First-principles data

With HSE06, we obtain for monoclinic K2AgCuCl6 in C2/m a calculated band gap of 0.00 eV.

Calculations on hexagonal CsAuCl2 in P63/mmc with HSE06 yield a calculated band gap of 4.98 eV.

With HSE06, we obtain for orthorhombic Rb2GaB5O10·4H2O in C2221 a calculated band gap of 6.88 eV.

Calculations on tetragonal TbScSb in P4/nmm with r2SCAN+rVV10 (remark: 4f levels left out) yield a calculated band gap of 0.00 eV.

With HSE06, we obtain for orthorhombic BaMg2MnTe4 in Cmcm a calculated band gap of 1.79 eV.

With HSE06, we obtain for K2SrPbF8 in P2/m a calculated band gap of 3.77 eV.

With r²SCAN, we obtain for tetragonal Sc4ZrRh in P4/mmm a calculated band gap of 0.00 eV.

Calculations on Rb2BaZn3F12 in R-3m with HSE06 yield a calculated band gap of 0.00 eV.

Calculations on orthorhombic CsMgInF6 in Imma with HSE06 yield a calculated band gap of 6.94 eV.

Calculations on cubic CaLaAgGe in F-43m with HSE06 yield a calculated band gap of 0.00 eV.

With HSE06, we obtain for Ra2MnThO6 in Fm-3m a calculated band gap of 3.76 eV.

Calculations on orthorhombic Ag2BiGeS4 in Pmn21 with r2SCAN+rVV10 yield a calculated band gap of 0.00 eV.

With HSE06, we obtain for CsPb(BF4)Br2 in P-4m2 a calculated band gap of 3.79 eV.

Calculations on triclinic MgGe4V8O16F8 in P1 with r2SCAN+U yield a calculated band gap of 0.57 eV.

With HSE06, we obtain for Cs2CeSe2I2 in I4/mmm a calculated band gap of 0.94 eV.

Calculations on trigonal Cs3SrCa2F9 in P-3m1 with HSE06 yield a calculated band gap of 8.94 eV.

Calculations on hexagonal Rb6KO4 in P63mc with r2SCAN+rVV10 yield a calculated band gap of 0.00 eV.

With GW (G₀W₀@r2SCAN), we obtain for monoclinic LaP2 in Cc a calculated band gap of 0.96 eV.

With r²SCAN, we obtain for tetragonal Ba4IrAu in I4/mcm a calculated band gap of 0.00 eV.

Calculations on monoclinic YMg11Cu in C2/m with r²SCAN yield a calculated band gap of 0.00 eV.

With HSE06, we obtain for orthorhombic Rb5NbS4F2 in Amm2 a calculated band gap of 3.62 eV.

Calculations on orthorhombic Pd3PtAu2 in Cmmm with HSE06 yield a calculated band gap of 0.00 eV.

Calculations on cubic Dy2(CO3)3 in I213 with r²SCAN (remark: 4f levels left out) yield a calculated band gap of 6.51 eV.

With HSE06, we obtain for orthorhombic Pd2RhSe2 in Ibam a calculated band gap of 0.00 eV.